First-principles data

K1 Po1 Rb1 Se4 [No. 8] by r2SCAN+rVV10 -> average QTAIM charge of Rb 0.79 e, average QTAIM charge of K 0.82 e, average QTAIM charge of Po 0.49 e, average QTAIM charge of Se -0.53 e
Sr2Rh2Si [C2/c] by DFT (r2SCAN) -> average QTAIM charge of Sr 1.28 e, average QTAIM charge of Rh -1.43 e, average QTAIM charge of Si 0.30 e
As1 La3 Se6 [No. 36] by r2SCAN+rVV10 -> average QTAIM charge of La 1.86 e, average QTAIM charge of As 0.61 e, average QTAIM charge of Se -1.03 e
Cr1 O1 Te2 Y1 [No. 12] by DFT (r2SCAN) -> average QTAIM charge of Y 2.08 e, average QTAIM charge of Cr 1.12 e, average QTAIM charge of O -1.42 e, average QTAIM charge of Te -0.89 e
Co1 Ge2 Ir1 Ta2 [No. 6] by DFT (r2SCAN) -> average QTAIM charge of Ta 1.48 e, average QTAIM charge of Co -0.92 e, average QTAIM charge of Ir -1.64 e, average QTAIM charge of Ge -0.20 e
Cr1 O8 P2 [No. 15] by DFT (r2SCAN) -> average QTAIM charge of Cr 2.21 e, average QTAIM charge of P 3.88 e, average QTAIM charge of O -1.25 e
Ca2Zn6Si3 [P-62m] by DFT (r2SCAN) -> average QTAIM charge of Ca 1.39 e, average QTAIM charge of Zn -0.03 e, average QTAIM charge of Si -0.87 e
Ca1 Fe1 Ni1 O9 P2 [No. 62] by r2SCAN+U -> average QTAIM charge of Ca 1.68 e, average QTAIM charge of Ni 1.44 e, average QTAIM charge of Fe 2.02 e, average QTAIM charge of P 3.88 e, average QTAIM charge of O -1.43 e
YPd4Ga8 [I4/mmm] by DFT (r2SCAN) -> average QTAIM charge of Y 1.68 e, average QTAIM charge of Pd -0.73 e, average QTAIM charge of Ga 0.16 e
Ba6 Bi1 P3 [No. 11] by r2SCAN+rVV10 -> average QTAIM charge of Ba 1.27 e, average QTAIM charge of Bi -1.84 e, average QTAIM charge of P -1.93 e
Ca1 Ni2 P2 [No. 129] by DFT (r2SCAN) -> average QTAIM charge of Ca 1.39 e, average QTAIM charge of Ni -0.03 e, average QTAIM charge of P -0.67 e
Ac1 Hg1 Rb1 Se3 [No. 11] by r2SCAN+rVV10 -> average QTAIM charge of Rb 0.81 e, average QTAIM charge of Hg 0.35 e, average QTAIM charge of Ac 2.00 e, average QTAIM charge of Se -1.05 e
BaYPdSe3 [Pnma] by r2SCAN+rVV10 -> average QTAIM charge of Ba 1.44 e, average QTAIM charge of Y 1.94 e, average QTAIM charge of Pd -0.05 e, average QTAIM charge of Se -1.11 e
Br3 Ga1 Sn1 [No. 161] by r2SCAN+rVV10 -> average QTAIM charge of Ga 0.68 e, average QTAIM charge of Sn 1.18 e, average QTAIM charge of Br -0.62 e
Ba1 F1 P1 Zn1 [No. 129] by DFT (r2SCAN) -> average QTAIM charge of Ba 1.57 e, average QTAIM charge of Zn 0.61 e, average QTAIM charge of P -1.32 e, average QTAIM charge of F -0.85 e
O3 Sr1 Tc1 [No. 74] by DFT (r2SCAN) -> average QTAIM charge of Sr 1.63 e, average QTAIM charge of Tc 2.10 e, average QTAIM charge of O -1.24 e